Computed values

amorphous TiO2 with 4.1 OH per nm², MoCl5 adsorbed on a full inhibitor layer of butylphosphonic acid (bound by BuPO3H2 + OH* → PC4H10O3* + H2O; 3.4 per nm²), less one molecule per cell,, 1.46 nm² cell by transition-state theory on optB88-vdW//r²SCAN+rVV10 (remark: not checked against measurements; one patch of a glass that a learned potential made; the reference layer relaxed to a lower form; with estimated vibrations) → Arrhenius activation energy of molecular desorption (400 °C) 1.20 eV, log10 of the rate constant of molecular desorption in s⁻¹ (250 °C) 7.0, log10 of the rate constant of molecular desorption in s⁻¹ (400 °C) 9.6, log10 of the rate constant of molecular desorption in s⁻¹ (550 °C) 11.2
P21/m AuAl(010) under a thin melt-quenched TiN layer, layer of 44 atoms per nm², mean of 2 samples, 160 Å² surface cell, cell with β = 92° by LAK + Boltzmann transport (remark: the same calculation in r2SCAN missed its lab check on pure metals; a learned potential made the layer; so thin a layer can crystallize, which makes the result depend on the cell; a wider cell would probably scatter more) → diffuseness 1 - p of electron scattering (share of drift momentum lost, 0 if specular) 0.684, added resistivity times thickness per surface of a thick film (averaged over current directions) 13.95 μΩ cm nm, added resistivity times thickness per surface of a thick film (current along [100]) 17.69 μΩ cm nm, added resistivity times thickness per surface of a thick film (current perpendicular to [100]) 10.17 μΩ cm nm
the reaction RuO3(OH)* → RuO4* + H* on Al-terminated RuAl(100) by RPBE//rev-vdW-DF2 → activation barrier from the adsorbed reactant 1.74 eV
amorphous-phase InGaZnO4, O atom (bonded to 3 In and 1 Zn; 2.37 Å from the defect) at interstitial H (charge -1; as H on metal; nearest metals Zn at 1.8 Å, In at 1.8 Å, In at 2.6 Å, In at 3.2 Å and Ga at 3.3 Å) by HSE06 on r²SCAN geometries (remark: such values missed their lab check; a learned potential made the glass; usually not the lowest form at this charge; includes a lasting rearrangement of the glass) → quadrupole coupling C_Q of ¹⁷O -3.37 MHz
regular Si-Si bond with added F near the interface of Si4O5N2 on Si(001), 1.0 Å deep in Si, measured from interface 1 by HSE06 (remark: one site in one model; not checked against measurements) → binding energy (positive if bound) relative to a free F atom (Fermi level at the VBM of Si) 4.91 eV, binding energy (positive if bound) relative to a free F atom (Fermi level at mid-gap of Si) 4.34 eV
gas-phase electron-impact dissociative ionization TiHCl3 + e⁻ → Cl⁺ + TiHCl2 + 2e⁻ by r²SCAN-D4//ωB97X-D3(BJ) (remark: not checked against measurements) → thermochemical threshold energy at 0 K 17.49 eV
amorphous indium gallium zinc oxide with an atomic ratio of In:Ga:Zn = 2:3:1, Ga atom (bonded to 5 O; 3.53 Å from the defect) at an O vacancy holding one H (charge -1; as H on metal; the missing O was bonded to 1 In and 2 Ga; nearest metals Ga at 1.6 Å, Ga at 2.2 Å, In at 2.5 Å, Ga at 2.7 Å and Ga at 3.5 Å) by LAK on r²SCAN geometries (remark: such values missed their lab check; a learned potential made the glass; it may ionize in a larger cell; metals trap two of the electrons, and in HSE06 such forms are almost never as stable as charge +1; the sign means little, as η is near 1) → quadrupole coupling C_Q of ⁷¹Ga 8.6 MHz
pristine copper (111) surface, one impact of a neutral 25 eV Ar atom, normal impact on a slab at 0 K, aimed 0.1 Å away from the topmost Cu, with a top Cu atom 0.10 Å off the incident axis and another Cu, 2.1 Å deep, 1.36 Å off it, signed depth from the topmost host atom, negative outward by r²SCAN molecular dynamics (remark: one trajectory, not a mean) → kinetic energy of the projectile (at 46.7 fs) 2.77 eV, kinetic energy of the projectile (at 62.3 fs) 3.18 eV, kinetic energy of the projectile (at 78.6 fs) 3.28 eV, kinetic energy of the projectile (at 94.9 fs) 3.30 eV
F at the coincidence-site-lattice interface Rh(111)/bcc Ta(110), lowest-energy interstitial configuration, solute areal density 1/(0.75 nm²), 6-to-5 surface-cell match at 19.5° rotation, Ta strained -0.4% and -2.4% to fit by r2SCAN (remark: not checked against measurements; an idealized interface, with no sites tried inside the Ta) → segregation energy from a substitutional site in bulk Rh (negative if bound) -2.45 eV
NH3 attack in aqueous solution that breaks the Si–Si bond of the silicon model compound SiH3-SiH3, 3 additional explicit water molecules, 1 M etchant, direct pathway without adduct formation by ωB97M-V/SMD//B3LYP-D4 (remark: this method missed its lab check; no saddle was found, so a constrained structure stands in for it) → electronic energy of the first transition state relative to the separated reactants (Si-N forms and Si-Si breaks) 103.5 kJ/mol
pristine p(2×2)-reconstructed Si(100) with buckled dimers, surface Si atom (bonded to 3 Si, and to Hf of the adsorbate; 0.2 Å below the adsorbate-free surface's top heavy atom) beside intact adsorbed HfCp(NMe2)3, at a coverage of 0.85/nm² by r²SCAN+rVV10 (remark: partly dissociated, with a bond stretched by over 18%) → shortest bond length Si-Si 2.33 Å, longest bond length Si-Si 2.41 Å, bond length Si-Hf (to the adsorbate) 2.98 Å
aminated m-HfO2(001) (3.8 μ-NH2 and 3.8 μ-OH per nm²), full inhibitor layer of butanethiol (bound by BuSH + NH2* → C4H9S* + NH3), 1.06 nm² supercell, coverage of 3.8 molecules/nm² by rev-vdW-DF2//r²SCAN+rVV10 (remark: r2SCAN+rVV10 missed its lab check on layers' densities and losses; the slab has a lower form) → mean reaction energy per molecule -0.35 eV, reaction energy of putting back the most weakly held molecule -0.48 eV
a-Al2O3 with a surface OH coverage of 7.2 per nm², isopropoxodimethylaluminium adsorbed on a full inhibitor layer of (dimethylamino)trimethylsilane (bound by SiMe3(NMe2) + H* → SiC3H9* + C2H7N; 2.7 per nm²), 1.11 nm² supercell, gas pressure 10 Pa by transition-state theory on optB88-vdW//r²SCAN+rVV10 (remark: not checked against measurements; one patch of a glass that a learned potential made; the slab has a lower form; with estimated vibrations) → log10 of the equilibrium fractional coverage by the intact molecule, ignoring reactions (250 °C) -6.3
Σ7 (321)[-111] symmetric tilt grain boundary in bcc W, pulled along its normal at 0 K with the lateral lattice held, 60-site bicrystal 5.5 Å across at its narrowest with boundaries 13 Å apart, 520 eV cutoff, strain counted from the clean bicrystal's length by r2SCAN (remark: not fully relaxed) → radius of the largest void, to the nearest nucleus (at 12% strain) 2.7 Å, largest lateral slip between neighbouring atoms (at 12% strain) 1.3 Å
amorphous indium gallium zinc oxide with an atomic ratio of In:Ga:Zn = 2:2:1, O atom (bonded to 3 In; to 4 In without the defect; 3.84 Å from the defect) at interstitial H (charge +1; as a hydroxyl; nearest metals Ga at 2.4 Å, Zn at 2.5 Å, Ga at 2.5 Å, Ga at 2.8 Å and In at 2.9 Å) by r2SCAN (remark: such values missed their lab check; a learned potential made the glass; includes a lasting rearrangement of the glass) → quadrupole coupling C_Q of ¹⁷O 4.50 MHz, field-gradient asymmetry η 0.11
4H-SiC in P63mc, Mn on Si's site, 4H polytype, charge -1, spin 2, on the quasi-cubic site of Si, about Cs symmetry, nucleus: C with 3 Si at 1.83 to 1.87 Å and 1 Mn at 2.01 Å, 2.01 Å from the atom with the most spin by DD-PBE0 on HSE06 geometries → isotropic ¹³C hyperfine coupling a -9.04 MHz, axial ¹³C hyperfine coupling b (A∥ = a + 2b) -1.32 MHz, net spin on the atom (in its Voronoi cell) -0.019 electrons
parallel-aligned GaS homobilayer with AbbA-BccB stacking order, stacking listed bottom to top, anions in uppercase, under an out-of-plane electric field D/ε0, positive pointing up, fixed atomic positions, step = top minus bottom vacuum potential, excluding the drop of the applied field itself by r²SCAN+rVV10 (remark: not checked against measurements) → electrostatic potential step at 2 V/nm 2471.9 mV
non-crystalline Si3N4 with 4.3 surface NH2 and 4.3 surface NH per square nanometer, tris(cyclopentadienyl)lanthanum adsorbed, 1.16 nm² supercell, gas pressure 10 Pa by transition-state theory on HSE06-D3(BJ)//r²SCAN+rVV10 (remark: not checked against measurements; one patch of a glass that a learned potential made; the slab has a lower form) → log10 of the equilibrium fractional coverage by the intact molecule, ignoring reactions (250 °C) -0.1
F on O's site in amorphous In-Zn oxide (In:Zn = 5:1), at an O site originally bonded to Zn at 2.07 Å, In at 2.16 Å, In at 2.19 Å, In at 2.33 Å by DD-PBE0 (remark: a learned potential made the glass; not checked against measurements; one site in one model) → reaction energy of filling the O vacancy (negative if favourable) (from ½F2, charge 0 when empty and +1 when filled, Fermi level at the conduction band minimum) -4.81 eV, reaction energy of filling the O vacancy (negative if favourable) (from ½F2, charge +2 when empty and +1 when filled, Fermi level at the conduction band minimum) -3.61 eV
gas-phase formation of SiHCl2OCHO and HCl from SiHCl3 and HCOOH by protonolysis by PW6B95-D3(BJ)//ωB97X-D3(BJ) → reaction enthalpy at 298 K 5.7 kJ/mol
splitting of chemisorbed SiHBr3 into adsorbed SiHBr2 and a bromine adatom on Si-terminated MoSi2(112) with the tetragonal structure by harmonic transition-state theory on RPBE//rev-vdW-DF2 (remark: the reactant is unbound in this method, so this means little) → log10 of the forward rate constant in s⁻¹ (200 °C) 6.9, log10 of the forward rate constant in s⁻¹ (300 °C) 7.9, log10 of the forward rate constant in s⁻¹ (400 °C) 8.6
pristine iridium (111) substrate, Cl atom (bonded to Hf, and to Ir of the surface; one of 3 alike) of intact adsorbed HfCl4, at a coverage of 0.98/nm² by r²SCAN ΔSCF on r²SCAN+rVV10 geometries (remark: not checked against measurements) → core-level Cl 2p3/2 binding-energy shift (relative to Cl bonded to Hf in gaseous HfCl4, after adding the adsorbate-free surface's work function) -2.22 eV, initial-state part of the Cl 2p3/2 shift (relative to Cl bonded to Hf in gaseous HfCl4, after adding the adsorbate-free surface's work function) 0.49 eV, final-state (screening) part of the Cl 2p3/2 shift (relative to Cl bonded to Hf in gaseous HfCl4, after adding the adsorbate-free surface's work function) -2.71 eV
gas-phase elimination of the OH⁻ anion from W(OH)3⁻ to leave W(OH)2 by ωB97M-V//ωB97X-D3(BJ) (remark: not checked against measurements; a ground state's spin is unsure) → dissociation energy at 0 K 3.22 eV
Ti at the [1-210](20-21) STGB in hcp Ru (tilt axis [1-210], boundary plane (20-21)), one solute per 0.72 nm² of boundary area by r2SCAN (remark: only its sign was checked against measurements; the host has moments that may be an artifact) → Rice-Wang change in the work of separation per solute atom (negative if embrittling) (solute at its most stable site on either fracture surface) -0.06 eV, change in the work of separation per area (solute at its most stable site on either fracture surface) -0.01 J/m²
free-standing GeO2(101) thin film (rutile, P42/mnm, 3 cation layers), before adsorption by r²SCAN+rVV10 (remark: this method missed its lab check; it may have no barrier to the lower form; only metastable) → change from the bulk in the spacing between cation layers 1 and 2 (counted from the surface, mean of both faces) 0.9 %
Li adatom on free-standing 1H-WSe2 monolayer with a WSe_6 vacancy, one W removed with all six nearest Se by RPBE on r²SCAN+rVV10 geometries (remark: the same calculation in r2SCAN+rVV10 missed its lab check; the empty opening is metastable) → binding energy (at its deepest site, against the free atom, positive if bound) 3.07 eV, energy relative to the free atom (at the transition state for passing through) -2.97 eV, energy relative to an adatom on the pristine sheet (at its deepest site) -2.39 eV, energy relative to an adatom on the pristine sheet (at the transition state for passing through) -2.29 eV
2H-tungsten disulfide in P63/mmc, oxygen substituting for sulfur (O_S) by HSE06 → only stable charge 0.00 e
gaseous SiMe3(OPh), name: trimethyl(phenoxy)silane by binary-encounter-Bethe (BEB) theory on Hartree-Fock orbitals with an ωB97M-V threshold (remark: not checked against measurements) → total electron-impact ionization cross section at 70 eV 24.9 Å², total electron-impact ionization cross section at 100 eV 24.3 Å², total electron-impact ionization cross section at 200 eV 19.4 Å², total electron-impact ionization cross section at 500 eV 11.4 Å², total electron-impact ionization cross section at 1000 eV 6.90 Å²
GaAs:C (F-43m, N_C = 6.9×10²⁰ cm⁻³, 3.12% of As sites), periodically repeated neutral dopants, lattice constants fixed at the undoped r2SCAN values, no SOC by HSE06 on r²SCAN geometries (remark: not checked against measurements) → energy of the conduction valley at L relative to the band edge (undoped host) 0.411 eV, change on doping in the energy of the conduction valley at L relative to the band edge 0.148 eV
cubic Ta (tantalum) in Im-3m, manganese interstitial (Mn_i) by optB86b-vdW on r²SCAN geometries (remark: not checked against measurements) → solution energy (against bulk Mn) 3.00 eV
interstitial O in a stack of amorphous HfO2 between TaN(001) electrodes with 4.8 more O per nm², 1.9 Å from the electrode's outer plane at interface 2, 8.0×10¹³ per cm² by r2SCAN (remark: one site in one model) → number of Bader electrons that the electrode gains from the defect -1.12, length of the O atom's shortest bond, to Ta 2.02 Å, Bader charge of the O atom -1.27 e
(111)-oriented TiN with O on every N site of the next growth layer and H attached to one of every three such O atoms, Br atom (no bond to the surface; accepting 2 H bonds from O) of reacted HBr (split into Br (with no bond to the surface) and H (on O)), at a coverage of 1.08/nm² by RPBE ΔSCF on r²SCAN+rVV10 geometries (remark: its lab check passed, but had no case like this; an idealized termination; other products may be lower) → core-level Br 3d5/2 binding energy (from the Fermi level, calibrated to one measured line) 68.02 eV